Computed values

alpha-Al2O3, Si_Al–V_Al complex, charge +1, spin 3/2, about C3 symmetry, nucleus: Al with 6 O at 1.82 to 2.00 Å, 1.93 Å from the atom with the most spin, mean of 3 alike / HSE06 (remark: the ground state is unsure; the isotropic part lacks core polarization) / ²⁷Al Fermi contact coupling A_iso: -8.25 MHz / ²⁷Al dipolar hyperfine coupling b (A_∥ = a_iso + 2b): 0.46 MHz
quartz (SiO2) (space group #154), Mg_Si–N_O complex, charge +1, spin 1, about C1 symmetry / DD-PBE0 on HSE06 geometries (remark: such values missed their lab check; not corrected for spin contamination) / ZFS parameter D (spin-spin only): 43688 MHz / absolute value of the rhombic ZFS parameter E (spin-spin part): 369 MHz
solid Zr2(C6H15NSi)2(NMe2)4 (C6H15NSi has SMILES CC(C)(C)[Si](C)(C)[N-2]), molecular crystal, space group P21/c, 2 formula units per primitive cell / r²SCAN-D4//rev-vdW-DF2 (remark: the same calculation in rev-vdW-DF2 missed its lab check on differences between like compounds; melting and decomposition are ignored; this method overstates metal-organics' vapor pressures, on average over tenfold; a very soft mode may overstate the entropy and pressure) / log10 VP (Pa, 25 °C): -3.0 / log10 VP (Pa, 100 °C): 1.6 / log10 VP (Pa, 150 °C): 3.8 / log10 VP (Pa, 200 °C): 5.5 / solid–vapour equilibrium temperature at 1 Torr: 383 K
Si(100)-(2×1), with one Br on each dimer atom, one impact of a neutral 50 eV Ar atom, incident at 75° from the normal, on a line that passes 1.68 Å from Br 2.1 Å above the top and 0.29 Å from Br 2.1 Å above the top, slab at 0 K, depths below the host's highest atom, negative above it / r²SCAN molecular dynamics (remark: one trajectory, not a mean) / ΔPE at 124.9 fs: 1.04 eV / ΔPE at 167.4 fs: 1.39 eV
ZnCl2 adsorbed on Cu(111) / rev-vdW-DF2 (remark: some starts fell apart, so it may be short-lived) / shortest Zn–Cu bond length between adsorbate and surface: 2.47 Å / shortest Cl–Cu bond length between adsorbate and surface: 2.45 Å / d_Zn–Cl of the adsorbed species: 2.32 Å
otherwise H-covered Si(001)-2×1, with one P atom in the nearest like top site that isn't bonded to the site, reaction Cl* + H* → HCl(g) (recombinative desorption) at neighbouring atoms of two dimers in one row (Si-Cl and Si-H), no H on P, 2.36 nm² cell / r²SCAN+rVV10 / zero-point correction to the activation barrier: -0.09 eV / zero-point energy correction to the reaction energy to the separated products: -0.08 eV
3C-SiC (space group F-43m), B on Si's site, charge -1 / r2SCAN / distance of the boron atom from its nominal lattice position: 0.00 Å
planar-constrained hexagonal h-GaN with 16.7% of the cations replaced by Y, clamped to the wurtzite phase's (0001) plane at -1% biaxial strain, one quasi-random Ga40Y8N48 cell / HSE06 on r²SCAN+rVV10 geometries (remark: this method missed its lab check) / calculated band gap (counting any defect levels): 2.96 eV
CH3CCH/MoSi2(10-11) (hexagonal phase, Si termination) / rev-vdW-DF2 (remark: this method missed its lab check) / chemisorption or physisorption energy (negative if bound): -2.63 eV / E_f (vs. CH4(g), H2(g)): 2.21 eV
the reaction Ru(chd)(CO)3(g) → Ru(s) + C6H6(g) + 3 CO(g) + H2(g), chd: 1,3-cyclohexadiene / rev-vdW-DF2 (remark: this method missed its lab check, putting depositions too far uphill) / reaction energy (electronic): 2.60 eV / Δ_rG at 200 °C, p_i = 1 bar for every gas: -0.44 eV / Δ_rG at 300 °C, p_i = 1 bar for every gas: -0.99 eV / Δ_rG at 400 °C, p_i = 1 bar for every gas: -1.54 eV
dissociation of adsorbed Si2H6 into 2 adsorbed SiH3 on Mo(110) at an O precoverage of 10.7 nm⁻², 1.12 nm² cell / harmonic transition-state theory on rev-vdW-DF2 (remark: this method missed its lab check on clean surfaces' barriers; the layer rearranges into a higher form than its reference, and a lower one may exist; an adsorbed state may be short-lived; the layer has a lower arrangement that the search missed) / log₁₀(k_−1/s⁻¹), reverse step, per site with θ = 1 for each reacting adsorbate, T = 300 °C: -7.1
Ca-substituted perovskite SrTiO3 (4 Ca on Sr sites per 8 formula units), one quasi-random cell, (001) film at -2% biaxial strain, space group P42mc, pseudocubic axes a ≤ b / PBEsol (remark: the same calculation in r2SCAN+rVV10 missed its lab check; the perovskite cell's tilts and polarity may come from its cation order; for one orientation of the dopants; the cell is polar, so this may be a frozen ferroelectric's response; r2SCAN+rVV10 missed a lab check of how strain shifts anatase's soft mode; omits the quantum motion that keeps real SrTiO3 non-polar) / soft-mode wavenumber along a: 67 cm⁻¹ / soft-mode frequency ω_s in the b direction: 67 cm⁻¹ / frequency of the c-polarised soft phonon: 41 cm⁻¹ / soft-mode dielectric strength normalised to the sum over all polar phonons (E ∥ a): 0.37 / soft-mode dielectric strength normalised to the sum over all polar phonons (E ∥ b): 0.37 / soft-mode fraction of the ionic dielectric tensor component ε_ion,cc: 0.40
F⁻ + TiCl dissociation channel of isolated TiFCl⁻ / ωB97M-V//ωB97X-D3(BJ) (remark: not checked against measurements; a ground state's spin is unsure) / energy of dissociation at 0 K: 4.27 eV
Ir(111)-(2×2)-O (θ = 1/4, fcc sites), Si atom (in C3H9Si; bonded to 3 C, and to O of the surface) of reacted SiMe3Cl (split into C3H9Si (on O) and Cl (on Ir)), coverage 0.98 per nm² / r²SCAN on r²SCAN+rVV10 geometries (remark: other products may be lower) / ground-state Bader charge of Si: 2.87 e / final-state partial charge on Si from Bader analysis, including the charge of the core hole: 2.16 e / Bader electrons gained by the adsorbate upon core-hole creation (overestimates the charge transfer): 0.46
the gas-phase dissociation WHCl⁺ → WCl + H⁺ / ωB97M-V//ωB97X-D3(BJ) (remark: not checked against measurements) / energy of dissociation at 0 K: 8.31 eV
amorphous In-Ga-Zn-O (In:Ga:Zn = 1:1:4), Ga atom (bonded to 4 O at 1.84 to 1.87 Å), defect-free, quenched sample 4 / LAK on r²SCAN geometries (remark: such values missed their lab check; a learned potential made the glass) / ⁷¹Ga quadrupole coupling constant (C_Q): 8.2 MHz
F_O defect in amorphous InGaZnO4 with a low mass density of 4.75 g cm⁻³, at an O site originally bonded to Ga at 1.84 Å, Ga at 2.02 Å, In at 2.25 Å, Zn at 2.35 Å / HSE06 (relaxed in HSE06) (remark: a learned potential made the glass; not checked against measurements; one site in one model) / ΔE for filling V_O with ½F2 (q = 0 → +1, E_F = E_CBM, negative if favorable): -4.63 eV
gas-phase dissociative electron attachment e⁻ + AlH(NMe2) → AlH⁻ + NMe2 / B2GP-PLYP-D3(BJ)//ωB97X-D3(BJ) (remark: not checked against measurements) / 0 K thermochemical limit for the reaction: 2.44 eV
bare TiN(100), reaction Ru(chd)(CO)3 → C9H7O3Ru* + H* (by C-H scission, on the surface's metal atoms; Ru(chd)(CO)3 = tricarbonyl(1,3-cyclohexadiene)ruthenium) at a full inhibitor layer of butylphosphonic acid (bound by BuPO3H2 → PC4H10O3* + ½ H2; 5.6 per nm²), 1.78 nm² cell, gas at 10 Pa / transition-state theory on r²SCAN+rVV10 (remark: not checked against measurements; a surface atom is drawn up, over an unknown barrier; from a constrained structure, not a true saddle; its electronic state is in doubt; with estimated vibrations) / log10 of the forward prefactor in s⁻¹ at 250 °C, with the adsorbed state as the initial state: 12.3 / log10 of the rate constant from the adsorbed state in s⁻¹ at 250 °C: -79.6
Al_5 cluster on the clean MgO(100) surface, lowest form found, unreacted with the surface / rev-vdW-DF2 (remark: the same calculation in r2SCAN+rVV10 missed its lab check) / island binding energy per atom with respect to well-separated adatoms (> 0 if bound): 1.09 eV / single-atom removal energy, referenced to an isolated adatom on the surface: 0.97 eV / energy per atom relative to the bulk metal: 1.01 eV / E_b = (E_slab + n E_atom − E_cluster/slab)/n: 2.33 eV / fragmentation energy into adsorbed clusters of 3 and 2 atoms: 1.87 eV
dissociative electron ionisation of an isolated RuF2(CO)4 molecule into RuF(CO)4⁺, atomic fluorine and 2 outgoing electrons / B2GP-PLYP-D3(BJ)//ωB97X-D3(BJ) (remark: not checked against measurements) / 0 K thermochemical limit for the reaction: 11.47 eV
reaction Al(CH3)2(Cp)* → Al(CH3)(Cp)* + CH3* on Al/Ni-terminated NiAl(110) / harmonic transition-state theory on rev-vdW-DF2 (remark: this method missed its lab check on barriers) / log10 k_f(200 °C) in s⁻¹: 9.0 / log10 k_f(300 °C) in s⁻¹: 9.8 / log10 k_f(400 °C) in s⁻¹: 10.3 / log₁₀(k_−1/s⁻¹), reverse step, per site with θ = 1 for each reacting adsorbate, T = 300 °C: 10.7 / log10 γ at 300 °C, γ = reaction probability per gas-surface collision: 0.0
SiO2 on Si(001) under 1.5% biaxial tension, Si atom (bonded to 3 Si at 2.33 to 2.35 Å; 0.0 Å from the defect's centre; 1.1 Å into the Si from the interface) at a Si dangling bond (backed by three Si, a model of the Pb1 centre) (charge 0; spin moment 1 μB; 1.1 Å into the Si from the interface) in a stack / HSE06 (remark: one small model of the interface) / IAO partial charge on Si in the ground state: -0.12 e
clean Cu2O(111) surface, ordered monolayer of the alcohol C12H26O (R-OH → RO* + H*, R = dodecyl, H* on a surface anion), 4.84 molecules per nm², 3 per cell / BEEF-vdW on rev-vdW-DF2 geometries (remark: not checked against measurements; a non-stoichiometric surface may be more stable; not every molecule is bonded to the surface; protons moved, so the layer isn't quite the equation's product; includes a rearrangement of the surface) / monolayer formation energy per molecule from the uncoated substrate and the vapor (negative values favorable): -1.52 eV
a-InZnO (In:Zn = 1:1), O atom (bonded to 4 Zn; 2.96 Å from the defect) at an O vacancy holding one H (charge +1; as H on metal; the missing O was bonded to 2 In and 1 Zn; nearest metals Zn at 1.9 Å, In at 1.9 Å, In at 2.1 Å, Zn at 3.4 Å and Zn at 3.5 Å) / r2SCAN (remark: such values missed their lab check; a learned potential made the glass) / ¹⁷O quadrupole coupling C_Q (eQV_zz/h): -1.70 MHz / EFG tensor asymmetry: 0.72
gaseous CrOBr3, name: tribromooxochromium / B2GP-PLYP-D3(BJ)//ωB97X-D3(BJ) (remark: not checked against measurements; the double hybrid and the other functionals disagree; spin-contaminated) / vertical ionization energy: 6.82 eV
beta-Si3N4, point defect Rh_Si, net spin 2 μB at charge -1 and 3 μB at charge -2 / HISS (remark: such barriers missed their lab check, and real ones can be far lower) / height of the crossing point above the initial-state minimum in the configuration coordinate diagram, electron capture at q = -1: 1.20 eV / nonradiative electron capture barrier in the Marcus approximation, charge state -1 before capture: 1.34 eV / Marcus-theory energy barrier to hole capture, initial charge -2: 1.97 eV
tetragonal (P42/nmc) phase of ZrO2 doped with Nd on 6.25% of cation sites, with 1.56% of the O sites vacant for charge compensation, clamped to the polar phase's (111) plane at 0% biaxial strain, in its own lowest orientation, one quasi-random Zr30Nd2O63 cell / PBEsol (remark: the same calculation in r2SCAN+rVV10 missed its lab check; the tetragonal cell is distorted, and is tetragonal only on average) / orientationally averaged static dielectric constant, clamped cell: 46.2 / static ε^S_33 in the film frame, fourfold axis at ~55° to the film normal: 47.4 / smallest principal static relative permittivity, strain-clamped: 25.2 / ε_2^S (static, ε_1^S ≤ ε_2^S ≤ ε_3^S, principal values): 44.0 / highest principal static relative permittivity at constant strain: 69.4
gas-phase reaction In(nBu)Cl2 → InCl2 + nBu / a collision-limit estimate on ωB97M(2)//PBE0-D3(BJ) (remark: not checked against measurements) / log10 of the upper limit to the high-pressure-limit rate constant (s⁻¹) at 200 °C: -8.9 / log10 of the upper limit to the high-pressure-limit rate constant (s⁻¹) at 300 °C: -3.8 / log10 of the upper limit to the high-pressure-limit rate constant (s⁻¹) at 400 °C: -0.3
gaseous Pt(O2CH), name: (formato)platinum / ωB97M-V//ωB97X-D3(BJ) (remark: not checked against measurements; unsure, as CCSD(T) disagrees) / anion vertical detachment energy (after anion rearrangement): 2.54 eV
a-InGaO (In:Ga = 1:1), In atom (neighbours O at 2.13, 2.22, 2.30, 2.36, 2.36 and 2.54 Å; H at 1.95 Å; nearest metal Ga at 3.19 Å; 1.95 Å from the defect) at an O vacancy holding two H (charge 0; as two H on metals; the missing O was bonded to 1 In and 2 Ga; nearest metals Ga at 1.9 Å, Ga at 2.0 Å, In at 2.2 Å, In at 3.2 Å and Ga at 3.2 Å) / HSE06 on r²SCAN geometries (remark: such values missed their lab check, which had only other elements; a learned potential made the glass) / C_Q (e²qQ/h) of ¹¹⁵In: -202 MHz / EFG tensor asymmetry: 0.27
SiMe3(NHSiMe3) adsorbed on amorphous HfO2 with 6.7 OH per nm², coverage 0.84 per nm², intact / rev-vdW-DF2//r²SCAN+rVV10 (remark: not checked against measurements; one small patch, and a learned potential made the glass) / E_slab+ads − E_slab − E_ads,free: -0.93 eV